At the r2SCAN meta-GGA level, Si substituting for Ga (Si_Ga) (site 1 of 3) in orthorhombic Sc4Ga3Ge (No. 25) (1-in-12 replacement) shows a D(E) averaged from about 0.4 eV below to about 0.4 eV above E_F of 0.649 states/eV per atom.
According to OFR2, orthorhombic Au4Zn3In (No. 51) (remark: doubtful) has a D(E) averaged from about 0.4 eV below to about 0.4 eV above E_F of 0.241 states/eV per atom.